## hexagonal Ti$_3$Co$_3$Si$_2$Ge [P$\bar{6}$]
MS2 results
density of states within about 0.2 eV of the Fermi level: 0.610 states/eV per atom
spin polarisation near the Fermi level: 13.58 %
largest spin moment on one atom: 0.295 μB